First-principles data

The initial uptake of bis(ethylcyclopentadienyl)ruthenium after the inhibitor acetic acid (100 Pa; a layer with a one-molecule gap in each cell wherever it stays, which leaves SiOCH with none) on clean Cu(111) vs. methylated amorphous SiO2 as a proxy for SiOCH, with Si-CH3 and OH densities of 2.8 and 1.4 nm⁻² (precursor at 10 Pa) was studied in transition-state theory on rev-vdW-DF2//r2SCAN+rVV10 (no better than guessing on published processes) (remark: this method missed its lab check on sticking probabilities; first steps on ideal surfaces, not a film's selectivity; one patch of a glass that a learned potential made; the limits are for a further step that takes 1 s or no time; the slab may have a lower form; this approach missed its lab check on selectivity; uptake on Cu(111) is rough; uptake on SiOCH may be too high), where its lower bound on the orders of magnitude by which uptake is faster on Cu(111) than on SiOCH at 150 °C equals 0.4, its lower bound on the orders of magnitude by which uptake is faster on Cu(111) than on SiOCH at 350 °C equals 8.9, its upper limit of log10 of the uptake rate on Cu(111) over that on SiOCH at 150 °C equals 3.3 and its upper limit of log10 of the uptake rate on Cu(111) over that on SiOCH at 350 °C equals 10.4.